Calculated properties

[PBEsol] magnesium mercury zinc sulfide Mg2HgZn3S6 (P3m1, trigonal): formation enthalpy = -0.9 eV/atom
[HSE06] hafnium tantalum niobium carbide HfTaNb2C2 (P3m1, trigonal): calculated band gap = 0.0 eV
[r2SCAN] intermetallic HfZr2 (P6/mmm, hexagonal): lattice constant a = 5.008 Å, lattice parameter c = 3.127 Å, theoretical density = 8.823 g/cc, ⟨d_NN⟩ = 2.970 Å
[rMGGAC] HP1-silicon disulfide, +2.4% strain along the [010] axis, no transverse cell relaxation: calculated minimum direct band gap = 4.381 eV
[r2SCAN] NaLi3Sr2S4 (Cm), on the lattice of NaLi3Sr2Se4: static dielectric constant ε_0 = 13
[PET-OMAD-S (machine-learned potential)] tantalum molybdenum silicide Ta2MoSi2 (P4/mbm, tetragonal): K_0 = 213 GPa
[HSE06] Ba2LaNbO6 (R-3), on the lattice of Ba2LaBiO6: calculated minimum direct band gap = 4.542 eV
[PET-OMAD-S (machine-learned potential)] indium aluminum nitride InAl4N5 (I-4, tetragonal): formation enthalpy = -1.2 eV/atom